tetragonal Pt₄PdZn₅(110) surface in P4/mmm, #123, 4.0 Å film; r2SCAN meta-GGA; average nearest-neighbor distance ⟨d_NN⟩ 2.609 Å; slab thickness between the outermost nuclei 2.535 Å; shortest interatomic distance 2.587 Å
monoclinic strontium iron niobate (Sr₂FeNbO₆) in P2₁/c, #14, (010) surface, 8.3 Å film; PBEsol+DMFT (remark: not the ground state); max. long-lived d moment (PM state) 4.693 μ_B; largest instantaneous d-shell moment m_inst 4.723 μ_B